Computed values

- hydroxylated monoclinic HfO2(001), with 7.6 bridging OH per nm², surface Hf atom (bonded to 6 O, and to Cl of the adsorbate; 1.1 Å below the adsorbate-free surface's top heavy atom) beside reacted SiMe3Cl (split into C3H9Si (on O) and Cl (on Hf)), coverage 0.95 per nm²: PBEsol ΔSCF on r²SCAN+rVV10 geometries (remark: its lab check passed, but had no case like this; its calibration, in a metal, may not carry over; other products may be lower; less sure for a transition metal in a compound) Hf 4f7/2 XPS peak position on a binding-energy scale zeroed at the adsorbate-free surface's vacuum level and calibrated with one measured line 20.91 eV
- α-cristobalite SiO2(101) with 4.9 single silanols per nm², Hf atom (in C10H11HfO; bonded to O and 10 C, and to O of the surface) of the adsorbed product of the step O-Hf(C5H5)2Cl* + H2O → O-Hf(C5H5)2(OH)* + HCl (earlier: HfCp2Cl2 binds at O-H and loses Cl as HCl), coverage 0.61 per nm²: PBEsol ΔSCF on r²SCAN+rVV10 geometries (remark: its lab check passed, but had no case like this; its calibration, in a metal, may not carry over; the product may have lower forms; less sure for a transition metal in a compound) Hf 4f7/2 XPS peak position on a binding-energy scale zeroed at the adsorbate-free surface's vacuum level and calibrated with one measured line 21.68 eV
- clean anatase TiO2(101), Hf atom (in C6H18HfN3; bonded to 3 N, and to 3 O of the surface) of the adsorbed product of the step Hf(NMe2)4 → Hf(NMe2)3* + NMe2*, at a coverage of 0.86/nm²: r²SCAN ΔSCF on r²SCAN+rVV10 geometries (remark: its lab check passed, but had no case like this; its calibration, in a metal, may not carry over; the product may have lower forms; less sure for a transition metal in a compound) Hf 4f7/2 XPS peak position on a binding-energy scale zeroed at the adsorbate-free surface's vacuum level and calibrated with one measured line 21.75 eV
- gaseous tetrakis(diethylamido)hafnium (Hf(NEt2)4), Hf atom (bonded to 4 N), isolated molecule: HSE06 ΔSCF on r²SCAN+rVV10 geometries (remark: its lab check passed, but lacked some of these elements; its calibration, in a metal, may not carry over; less sure for a transition metal in a compound) Hf 4f7/2 BE (vs. E_vac, one-point calibration to experiment) 20.05 eV
- Mo(110), with half a layer of O in threefold hollows (2×1), Hf atom (bonded to 4 N, and to 2 O of the surface) of intact adsorbed Hf(NMe2)4, coverage 0.89 per nm²: RPBE ΔSCF on r²SCAN+rVV10 geometries (remark: its lab check passed, but had no case like this; partly dissociated, with a bond stretched by over 18%; its calibration, in a metal, may not carry over; at best metastable, as a reacted form is lower; less sure for a transition metal in a compound) hafnium 4f7/2 electron binding energy below the Fermi level after calibration against a single experimental peak 15.76 eV
- gaseous tetrakis(tert-butoxo)hafnium (Hf(OtBu)4), Hf atom (bonded to 4 O), isolated, in vacuum: RPBE ΔSCF on r²SCAN+rVV10 geometries (remark: its lab check passed, but lacked some of these elements; its calibration, in a metal, may not carry over; less sure for a transition metal in a compound) Hf 4f7/2 BE (vs. E_vac, one-point calibration to experiment) 20.78 eV
- silicon (100) surface in the 2×1 reconstruction with one chlorine atom bonded to each dimer atom, Hf atom (in C4H12HfO4; bonded to 4 O, and to 2 Cl of the surface) of reacted Hf(OMe)4 (turned into C4H12Cl2HfO4 (with Cl2 from the slab, on Si)), at a coverage of 0.85/nm²: PBEsol ΔSCF on r²SCAN+rVV10 geometries (remark: its lab check passed, but had no case like this; its calibration, in a metal, may not carry over; other products may be lower; less sure for a transition metal in a compound) Hf 4f7/2 XPS peak position on a binding-energy scale zeroed at the adsorbate-free surface's vacuum level and calibrated with one measured line 21.44 eV
- amorphous Si3N4 (NH2: 4.3 nm⁻², NH: 4.3 nm⁻²), Hf atom (in HfI3; bonded to 3 I, and to 3 N of the surface) of reacted HfI4 (split into HfI3 (on N) and I (on Si)), at a coverage of 0.86/nm²: PBEsol ΔSCF on r²SCAN+rVV10 geometries (remark: its lab check passed, but had no case like this; one small patch, and a learned potential made the glass; the surface is metastable, as it has a lower form; its calibration, in a metal, may not carry over; other products may be lower; less sure for a transition metal in a compound) Hf 4f7/2 XPS peak position on a binding-energy scale zeroed at the adsorbate-free surface's vacuum level and calibrated with one measured line 19.96 eV
- bare Ru(0001), Hf atom (bonded to 4 F, and to Ru of the surface) of intact adsorbed HfF4, coverage 0.99 per nm²: PBEsol ΔSCF on r²SCAN+rVV10 geometries (remark: its lab check passed, but had no case like this; its calibration, in a metal, may not carry over; less sure for a transition metal in a compound) hafnium 4f7/2 electron binding energy below the Fermi level after calibration against a single experimental peak 15.57 eV
- hydroxylated α-Al2O3(0001) surface with 15.3 bridging OH groups per nm², Hf atom (in Cl2HHfO; bonded to O and 2 Cl, and to 3 O of the surface) of the adsorbed product of the step O-HfCl3* + H2O → O-HfCl2(OH)* + HCl (earlier: HfCl4 binds at O-H and loses Cl as HCl), at a coverage of 0.73/nm²: r²SCAN ΔSCF on r²SCAN+rVV10 geometries (remark: its lab check passed, but had no case like this; its calibration, in a metal, may not carry over; the product may have lower forms; less sure for a transition metal in a compound) Hf 4f7/2 XPS peak position on a binding-energy scale zeroed at the adsorbate-free surface's vacuum level and calibrated with one measured line 20.90 eV
- gaseous tetramethoxohafnium (Hf(OMe)4), Hf atom (bonded to 4 O), isolated molecule: r²SCAN ΔSCF on r²SCAN+rVV10 geometries (remark: its lab check passed, but lacked some of these elements; its calibration, in a metal, may not carry over; less sure for a transition metal in a compound) Hf 4f7/2 BE (vs. E_vac, one-point calibration to experiment) 21.53 eV
- GaN(0001) surface with 3/4 of the topmost Ga atoms terminated by OH and the remaining 1/4 by H2O, Hf atom (in Cl3Hf; bonded to 3 Cl, and to 3 O of the surface) of the adsorbed product of the step O-H* + HfCl4 → O-HfCl3* + HCl, at a coverage of 0.95/nm²: PBEsol ΔSCF on r²SCAN+rVV10 geometries (remark: its lab check passed, but had no case like this; the slab has an unscreened polarization field; the surface is metastable, as it has a lower form; the slab's own field lowers the top's lines by roughly 0.2 eV against the substrate's; its calibration, in a metal, may not carry over; the product may have lower forms; less sure for a transition metal in a compound) Hf 4f7/2 XPS peak position on a binding-energy scale zeroed at the adsorbate-free surface's vacuum level and calibrated with one measured line 21.58 eV
- bare Ir(111), Hf atom (in C6H18HfN3; bonded to 3 N, and to 3 Ir of the surface) of the adsorbed product of the step Hf(NMe2)4 → Hf(NMe2)3* + NMe2*, coverage 0.98 per nm²: RPBE ΔSCF on r²SCAN+rVV10 geometries (remark: its lab check passed, but had no case like this; its calibration, in a metal, may not carry over; the product may have lower forms; less sure for a transition metal in a compound) hafnium 4f7/2 electron binding energy below the Fermi level after calibration against a single experimental peak 14.93 eV